## CuInSe3Zn (#8), using the CuZnGaSe3 cell parameters
DFT-r2SCAN results
mean distance to the nearest neighbour: 2.392 Å
mean distance from the In site to its 4 nearest neighbours: 2.569 Å

## BaCaPb (#129)
DFT-PBEsol results
bulk modulus: 27 GPa

## AlNaS2 (#164)
DFT (LDA) results
elastic Debye temperature: 504.1 K

## AlPSe (#11)
rev-vdW-DF2 results
remark: without LO-TO splitting
highest zone-center phonon frequency: 490 cm-1

## AsCHf4 (#109)
DFT-HSE06 results
calculated band gap: 0.00 eV

## C10H14O4Pt (#2), under an applied pressure of 1.5 GPa
HSE12 results
calculated smallest direct gap: 4.048 eV
hole mass (harmonic mean over directions): 1.630 m_e

## stannite Cu2ZnGeS4 (I-42m), +1.5% shear strain between [001] and [100]
PBEsol+D3(BJ) results
calculated band gap: 0.50 eV
measured: unstrained Cu2ZnGeS4 (stannite, I-42m): band gap 2.25 eV (300 K, direct)

## In3O2Y6 (#139)
DFT-PBEsol results
lowest optical phonon at the zone centre (negative if imaginary): 47.45 cm⁻¹